DFT results

| crystal | space group | functional | result |
|---|---|---|---|
| SnZnLa3 | C2/m | DFT (r2SCAN) | mean Bader basin volume (La) 29.0 Å³; mean Bader basin volume (Zn) 28.1 Å³; mean Bader basin volume (Sn) 39.8 Å³ |
| PdSmSi | Pnma | DFT (r2SCAN) | mean Bader charge (Sm) 1.57 e; mean Bader charge (Pd) -1.06 e; mean Bader charge (Si) -0.52 e |
| GaSb3P6O24 | R3 | DFT (r2SCAN) | mean Bader basin volume (Ga) 6.5 Å³; mean Bader basin volume (Sb) 8.4 Å³; mean Bader basin volume (P) 2.7 Å³; mean Bader basin volume (O) 15.6 Å³ |
| ordered Rb0.5K0.5FeI4 | C2/m | r2SCAN+U+rVV10 | Curie Weiss temperature -95 K |
| C5H17N2NaO11P2 | P-1 | r2SCAN+rVV10 | mean electron effective mass 7.30 electron masses |
| NbTlO3 | R-3 | r2SCAN+rVV10 | formation energy -2.34 eV per atom |
| Sr3SnN | P-1 | r2SCAN+rVV10 | field gradient Vzz (Sn) 15.8 ×10²¹ V/m²; field gradient's asymmetry (Sn) 0.80; field gradient Vzz (N) 2.26 ×10²¹ V/m²; field gradient's asymmetry (N) 0.61; quadrupole coupling size (N) 1.12 MHz; highest NQR line (N) 1.01 MHz |
| Hf4Nb2Al3C3 | C2/c | DFT (r2SCAN) | mean Bader charge (Hf) 1.56 e; mean Bader charge (Nb) 1.10 e; mean Bader charge (Al) -0.72 e; mean Bader charge (C) -2.09 e |
| NaLa2PaN4 | Fmm2 | DFT (r2SCAN) | formation energy -1.44 eV per atom |
| ordered Cs0.5K0.5CdF3 | P4/mmm | r2SCAN shifted to the HSE06 gap | onset of direct absorption at 1 per μm 6.94 eV; computed onset above band gap 1.66 eV; onset of direct absorption at 10 per μm 7.38 eV; direct absorption at 589 nm 0.00 per μm; efficiency of an ideal solar cell 0.5 μm thick by direct absorption 0.0 % |
| Ga2Ir3V | P4/mmm | DFT (r2SCAN) | computed band gap with spin-orbit coupling 0.00 eV |
| Sr2Ge3O8 | P21/c | DFT (r2SCAN) | bulk over shear modulus 2.07; longitudinal sound speed 4.61 km/s; transverse sound speed 2.50 km/s; mean sound speed 2.79 km/s; Debye temperature 335 K; minimum lattice thermal conductivity 0.87 W/(m K) |